Simulation summary

low-density a-InGaZnO4 (ρ = 4.75 g/cm³), O atom (neighbours Ga at 1.89 Å (which has 4 O), Ga at 1.91 Å (4 O), Zn at 1.95 Å (4 O); 2.12 Å from the defect) at an O vacancy (charge +2; the missing O was bonded to 2 In and 1 Ga; nearest metals Ga at 2.0 Å, In at 2.4 Å, Zn at 2.8 Å, Ga at 2.8 Å and In at 2.8 Å); HSE06 ΔSCF on r2SCAN geometries (remark: not checked against measurements; a learned potential made the glass; includes a lasting rearrangement of the glass; without the cell's charged background, about 0.2 eV higher per unit of positive charge); core-level O 1s binding-energy shift (relative to its element's mean in the defect-free film): 0.55 eV
alpha-quartz silicon(IV) oxide [No. 154], H_i-V_O pair, charge 0, spin 1/2, about C1 symmetry, nucleus: O with 2 Si at 1.61 to 1.62 Å, 3.36 Å from the atom with the most spin; HSE06 hybrid DFT (remark: this charge is never the stable one); net p spin on the atom (in its PAW sphere): 0.008 electrons